* MoO2(acac)2 on Mo(110) bearing 14.3 Al per square nanometre, 1.75 nm² cell, acac: acetylacetonate: rev-vdW-DF2 shortest bond from adsorbate Mo to surface Al 2.68 Å, shortest bond from adsorbate C to surface Al 2.06 Å, shortest bond from adsorbate O to surface Al 1.78 Å, longest C-C bond length within the adsorbate 1.54 Å, longest Mo-O bond length within the adsorbate 2.25 Å, longest C-O bond length within the adsorbate 1.52 Å